DFT results

## low-density amorphous structure of InGaZnO4 at 5.24 grams per cubic centimetre, O atom (bonded to 1 In and 3 Zn at 1.91 to 2.25 Å), non-defective cell, melt-quench realization 2
DFT-r2SCAN results
remark: such values missed their lab check; a learned potential made the glass
¹⁷O NMR quadrupolar coupling parameter C_Q: 2.11 MHz
ηQ: 0.66

## amorphous mixed oxide of indium, gallium and zinc in the atomic proportions 1:3:2, O atom (bonded to 1 Ga and 3 Zn; 3.62 Å from the defect) at an O vacancy holding one H (charge -1; as H on metal; the missing O was bonded to 1 In, 1 Ga and 2 Zn; nearest metals Ga at 1.5 Å, Zn at 1.9 Å, Zn at 2.6 Å, In at 2.7 Å and Ga at 3.6 Å)
LAK on r²SCAN geometries results
remark: such values missed their lab check; a learned potential made the glass; it may ionize in a larger cell; metals trap two of the electrons, and in HSE06 such forms are almost never as stable as charge +1; the sign means little, as η is near 1
¹⁷O NMR quadrupolar coupling parameter C_Q: -1.99 MHz

## amorphous In-Ga-O with In:Ga = 2:1, O atom (bonded to 4 In; 3.25 Å from the defect) at interstitial H (charge -1; as a hydroxyl; nearest metals In at 2.4 Å, In at 2.6 Å, In at 2.7 Å, In at 2.8 Å and Ga at 3.1 Å)
DFT-r2SCAN results
remark: such values missed their lab check; a learned potential made the glass; metals trap two of the electrons, and in HSE06 such forms are almost never as stable as charge +1
¹⁷O NMR quadrupolar coupling parameter C_Q: -2.27 MHz
ηQ: 0.22

## amorphous mixed oxide of indium, gallium and zinc in the atomic proportions 3:1:1, O atom (bonded to 1 In and 2 Ga at 1.84 to 2.22 Å), non-defective cell, melt-quench realization 2
r²SCAN with semicore states results
remark: such values missed their lab check; a learned potential made the glass
¹⁷O NMR quadrupolar coupling parameter C_Q: 3.35 MHz

## amorphous mixed oxide of indium, gallium and zinc in the atomic proportions 4:2:3, O atom (bonded to 1 In and 3 Zn; 3.74 Å from the defect) at interstitial H (charge -1; as H on metal; nearest metals In at 1.8 Å, Ga at 2.3 Å, Ga at 2.7 Å, Zn at 2.8 Å and Zn at 3.0 Å)
HSE06 on r²SCAN geometries results
remark: such values missed their lab check; a learned potential made the glass; usually not the lowest form at this charge
¹⁷O NMR quadrupolar coupling parameter C_Q: 2.06 MHz

## amorphous In-Zn oxide (In:Zn = 1:2), O atom (bonded to 1 In and 3 Zn at 1.99 to 2.33 Å), defect-free, quenched sample 1
HSE06 on r²SCAN geometries results
remark: such values missed their lab check; a learned potential made the glass
¹⁷O NMR quadrupolar coupling parameter C_Q: -2.59 MHz

## amorphous In-Ga oxide (In:Ga = 3:1), O atom (bonded to 3 In and 1 Ga; 3.75 Å from the defect) at interstitial H (charge -1; as H on metal; nearest metals In at 1.8 Å, In at 2.1 Å, In at 3.1 Å, In at 3.5 Å and In at 3.7 Å)
HSE06 on r²SCAN geometries results
remark: such values missed their lab check; a learned potential made the glass; usually not the lowest form at this charge
¹⁷O NMR quadrupolar coupling parameter C_Q: 1.22 MHz

## amorphous In-Ga-O with In:Ga = 1:1, O atom (bonded to 2 In and 1 Ga; 3.26 Å from the defect) at an O vacancy holding one H (charge +1; as H on metal; the missing O was bonded to 2 In and 1 Ga; nearest metals Ga at 1.7 Å, In at 2.1 Å, In at 2.8 Å, Ga at 3.1 Å and Ga at 3.2 Å)
LAK on r²SCAN geometries results
remark: such values missed their lab check; a learned potential made the glass
¹⁷O NMR quadrupolar coupling parameter C_Q: 4.83 MHz

## amorphous mixed oxide of indium, gallium and zinc in the atomic proportions 2:1:1, O atom (neighbours In at 2.01 Å (which has 5 O), In at 2.12 Å (4 O), In at 2.15 Å (6 O); 3.02 Å from the defect) at an O vacancy (charge 0; the missing O was bonded to 3 In and 1 Ga; nearest metals In at 1.8 Å, Ga at 1.9 Å, In at 2.6 Å, In at 3.4 Å and In at 3.6 Å)
LAK on r²SCAN geometries results
remark: such values missed their lab check; a learned potential made the glass
¹⁷O NMR quadrupolar coupling parameter C_Q: 4.05 MHz
ηQ: 0.41

## amorphous In-Ga oxide (In:Ga = 1:2), O atom (bonded to 2 In and 2 Ga at 2.07 to 2.23 Å), defect-free, quenched sample 2
HSE06 on r²SCAN geometries results
remark: such values missed their lab check; a learned potential made the glass; the sign means little, as η is near 1
¹⁷O NMR quadrupolar coupling parameter C_Q: -1.99 MHz

## amorphous In-Ga-O with In:Ga = 1:5, O atom (bonded to 3 Ga; 2.84 Å from the defect) at an O vacancy holding one H (charge +1; as H on metal; the missing O was bonded to 1 In and 2 Ga; nearest metals Ga at 1.8 Å, In at 2.2 Å, Ga at 2.3 Å, Ga at 3.4 Å and Ga at 3.7 Å)
HSE06 on r²SCAN geometries results
remark: such values missed their lab check; a learned potential made the glass
¹⁷O NMR quadrupolar coupling parameter C_Q: 6.02 MHz

## amorphous Ga-Zn-O with Ga:Zn = 2:1, O atom (bonded to 2 Ga and 1 Zn; 3.78 Å from the defect) at an O vacancy holding one H (charge -1; as H on metal; the missing O was bonded to 3 Ga; nearest metals Ga at 1.4 Å, Ga at 1.6 Å, Ga at 2.2 Å, Ga at 3.4 Å and Zn at 3.4 Å)
HSE06 on r²SCAN geometries results
remark: such values missed their lab check; a learned potential made the glass; metals trap two of the electrons, and in HSE06 such forms are almost never as stable as charge +1
¹⁷O NMR quadrupolar coupling parameter C_Q: 5.27 MHz

## amorphous mixed oxide of indium, gallium and zinc in the atomic proportions 1:2:1, O atom (bonded to 1 In, 1 Ga and 1 Zn; 2.99 Å from the defect) at interstitial H (charge +1; as a hydroxyl; nearest metals Ga at 2.4 Å, Ga at 2.4 Å, Ga at 2.7 Å, Ga at 2.8 Å and Ga at 3.2 Å)
DFT-r2SCAN results
remark: such values missed their lab check; a learned potential made the glass; includes a lasting rearrangement of the glass
¹⁷O NMR quadrupolar coupling parameter C_Q: 5.67 MHz
ηQ: 0.19

## amorphous mixed oxide of indium, gallium and zinc in the atomic proportions 3:1:2, O atom (bonded to 1 In, 1 Ga and 2 Zn at 1.91 to 2.14 Å), non-defective cell, melt-quench realization 6
DFT-r2SCAN results
remark: such values missed their lab check; a learned potential made the glass
¹⁷O NMR quadrupolar coupling parameter C_Q: 3.14 MHz
ηQ: 0.29

## In2O3 in the amorphous phase, O atom (bonded to 3 In at 2.09 to 2.15 Å), non-defective cell, melt-quench realization 3
r²SCAN with semicore states results
remark: such values missed their lab check; a learned potential made the glass
¹⁷O NMR quadrupolar coupling parameter C_Q: 4.89 MHz

## amorphous mixed oxide of indium, gallium and zinc in the atomic proportions 2:2:1, O atom (bonded to 1 In and 2 Zn; 3.77 Å from the defect) at interstitial H (charge +1; as a hydroxyl; nearest metals Ga at 2.4 Å, Zn at 2.6 Å, In at 2.7 Å, Ga at 2.8 Å and In at 2.9 Å)
HSE06 on r²SCAN geometries results
remark: such values missed their lab check; a learned potential made the glass
¹⁷O NMR quadrupolar coupling parameter C_Q: 4.96 MHz

## amorphous Ga2O3, O atom (bonded to 3 Ga; 2.00 Å from the defect) at interstitial H (charge -1; as a hydroxyl; nearest metals Ga at 2.6 Å, Ga at 2.6 Å, Ga at 2.8 Å, Ga at 2.9 Å and Ga at 3.1 Å)
HSE06 on r²SCAN geometries results
remark: such values missed their lab check; a learned potential made the glass; metals trap two of the electrons, and in HSE06 such forms are almost never as stable as charge +1; includes a lasting rearrangement of the glass
¹⁷O NMR quadrupolar coupling parameter C_Q: 3.71 MHz

## amorphous In-Ga-Zn oxide (In:Ga:Zn = 1:1:4), O atom (bonded to 1 In and 3 Zn at 1.96 to 2.28 Å), defect-free, quenched sample 2
DFT-r2SCAN results
remark: such values missed their lab check; a learned potential made the glass
¹⁷O NMR quadrupolar coupling parameter C_Q: 4.12 MHz
ηQ: 0.25

## amorphous In-Ga-Zn oxide (In:Ga:Zn = 1:1:2), O atom (bonded to 2 In and 3 Zn; to 2 In and 2 Zn without the defect; 3.77 Å from the defect) at interstitial H (charge -1; as H on metal; nearest metals Zn at 1.5 Å, In at 2.0 Å, In at 3.3 Å, Zn at 3.6 Å and In at 3.7 Å)
HSE06 on r²SCAN geometries results
remark: such values missed their lab check; a learned potential made the glass; usually not the lowest form at this charge; includes a lasting rearrangement of the glass
¹⁷O NMR quadrupolar coupling parameter C_Q: 3.62 MHz

## amorphous mixed oxide of indium, gallium and zinc in the atomic proportions 3:2:1, O atom (bonded to 2 Ga; 3.74 Å from the defect) at an O vacancy holding two H (charge +2; as one H on metal and a hydroxyl; the missing O was bonded to 2 In, 1 Ga and 1 Zn; nearest metals Ga at 1.9 Å, Zn at 2.4 Å, In at 2.7 Å, In at 3.0 Å and In at 3.7 Å)
HSE06 on r²SCAN geometries results
remark: such values missed their lab check; a learned potential made the glass
¹⁷O NMR quadrupolar coupling parameter C_Q: 5.50 MHz

## amorphous In-Zn-O with In:Zn = 1:1, O atom (bonded to 1 In and 3 Zn; 3.56 Å from the defect) at an O vacancy (charge +2; the missing O was bonded to 1 In and 3 Zn; nearest metals Zn at 2.3 Å, Zn at 2.3 Å, Zn at 2.5 Å, In at 2.5 Å and Zn at 3.0 Å)
LAK on r²SCAN geometries results
remark: such values missed their lab check; a learned potential made the glass
¹⁷O NMR quadrupolar coupling parameter C_Q: 2.21 MHz